Compound, Symmetry, Functional, Result
orthorhombic Mn₅Fe₅Si₆, Amm2, DFT (r2SCAN), crystallographic density Dx 6.24 g cm⁻³
BaRhAs2, Cmcm, DFT (r2SCAN), E_f -0.9 eV/atom
trigonal BiMgAtO₆, P312, r2SCAN shifted to the HSE06 gap, refractive index at 589 nm (E ⊥ c) 2.50; RI at 589 nm (along c) 2.25
monoclinic Ca₂Pt₆P, C2/m, DFT (r2SCAN), spectral reflectance R(λ) at 450 nm 50 %; spectral reflectance R(λ) at 550 nm 56 %; spectral reflectance R(λ) at 633 nm 62 %; spectral reflectance R(λ) at 650 nm 63 %
hexagonal HfMnC, P6̄2m, DFT (r2SCAN), elastic stiffness constant C11 492 GPa; elastic stiffness constant C12 183 GPa; elastic stiffness constant C13 140 GPa; elastic stiffness constant C33 532 GPa; elastic stiffness constant C44 197 GPa
Sr2MgOsO6, I4/m, DFT (r2SCAN), bare Drude plasma energy 1.92 eV; ħω of the lowest plasmon 0.95 eV; extent of the optically clear region above the plasmon energy 1.54 eV; solar energy absorption of an opaque layer 79 %; T_lum (film thickness 10 nm) 87 %; width of the energy range where the principal components of Re ε differ in sign 0.00 eV
tetragonal ScMgIn₂, P4/mmm, DFT (r2SCAN), Sc-site Vzz -0.39 ×10²¹ V/m²; Sc-site field-gradient asymmetry parameter 0.00; Sc quadrupolar coupling constant CQ (absolute value) 2.07 MHz; highest Sc NQR frequency 0.443 MHz; Mg-site Vzz 0.69 ×10²¹ V/m²; Mg-site field-gradient asymmetry parameter 0.00
tetragonal Cs₂CdSnSe₄, I4̄2m, r2SCAN+rVV10, cell volume per atom 33 Å3/atom
hexagonal Sc₃Ag₃Au₂, P6̄2m, DFT (r2SCAN), bare Drude plasma energy 3.26 eV; lowest unscreened intraband plasma energy over electric-field directions 2.87 eV; ħω of the lowest plasmon 10.89 eV; localized surface plasmon resonance quality factor −ε1/ε2 at 633 nm 0.42; solar energy absorption of an opaque layer 38 %; T_lum (film thickness 10 nm) 35 %
Y3Mg3Rh2Pt, P-62m, DFT (r2SCAN), Y 4d contribution to N(EF) in states per eV per Y atom 0.94; Rh 4d contribution to N(EF) in states per eV per Rh atom 0.38; Pt 5d contribution to N(EF) in states per eV per Pt atom 0.14
Sr2Pd6GaSi, C2/m, DFT (r2SCAN), calculated VBM–CBM gap 0.0 eV
orthorhombic ZnNiVO(PO₄)₂, Pnma, r2SCAN+U shifted to the HSE06 gap, n∞ 1.82; high-frequency dielectric constant 3.32; optical constant n at 589 nm 1.86; optical birefringence (λ → ∞) 0.066; double refraction for 589 nm light 0.079; Abbe value 33
rhombohedral Cs₆PbCl₈, R3̄, r2SCAN+rVV10, Pb–Cl nearest-neighbor distance 2.90 Å; Cs–Cl nearest-neighbor distance 3.44 Å
hexagonal Mg₅Ag₃In, P6₃/mcm, DFT (r2SCAN), E_f -0.1 eV/atom
orthorhombic Ba₂Ni₅Ga₄, Fmmm, DFT (r2SCAN), Ga quadrupolar coupling constant CQ (absolute value) 28.8 MHz; highest Ga NQR frequency 14.7 MHz
LaPd5Ga7, Imm2, DFT (r2SCAN), maximum ρλ over the transport axes 36.5 ×10⁻¹⁶ Ω m²
YFeNi2, R-3m, DFT (r2SCAN), Y 4d contribution to N(EF) in states per eV per Y atom 0.44; Fe 3d contribution to N(EF) in states per eV per Fe atom 0.44; Ni 3d contribution to N(EF) in states per eV per Ni atom 0.29
tetragonal Ba₂AgGa₃Ge₄, P4̄m2, DFT (r2SCAN), Ba 5d contribution to N(EF) in states per eV per Ba atom 0.22; Ag 4d contribution to N(EF) in states per eV per Ag atom 0.061; Ga 4s contribution to N(EF) in states per eV per Ga atom 0.10; Ga 4p contribution to N(EF) in states per eV per Ga atom 0.21; Ge 4s contribution to N(EF) in states per eV per Ge atom 0.064; Ge 4p contribution to N(EF) in states per eV per Ge atom 0.38
orthorhombic Zr₃NbN₃, Cmcm, DFT (r2SCAN), "plasma frequency 4.15 eV; RMS Fermi velocity 4.31 ×10⁵ m/s; ρλ 13.8 ×10⁻¹⁶ Ω m²; minimum plasma frequency 3.98 eV; ωp,max 4.38 eV; best-axis ρλ 13.1 ×10⁻¹⁶ Ω m²"
tetragonal Fr₃LuF₆, I4/m, r2SCAN shifted to the HSE06 gap, direct absorption edge (α = 1 μm⁻¹) 7.67 eV; calculated onset–gap separation (E_onset − E_gap) 0.43 eV; direct absorption edge (α = 10 μm⁻¹) 9.57 eV; direct-transition absorption coefficient α(589 nm) 0.00 per μm; ideal solar conversion efficiency of a 0.5 micron thick PV cell without phonon-assisted absorption 0.0 %
orthorhombic CsK₂HgCl₅, Immm, r2SCAN+rVV10, mean Cs Bader volume 39.8 Å³; mean K Bader volume 21.5 Å³; mean Hg Bader volume 18.8 Å³; mean Cl Bader volume 33.8 Å³
orthorhombic Tm₂Te₅, Cmcm, r2SCAN+rVV10, elastic stiffness constant C44 19.3 GPa; elastic stiffness constant C55 46.6 GPa; elastic stiffness constant C66 19.0 GPa
monoclinic EuO(OH), -, hybrid DFT (HSE06), calculated lowest direct bandgap 3.11 eV
tetragonal Sr₂Au₃GaGe₄, P4̄m2, DFT (r2SCAN), E_f -0.5 eV/atom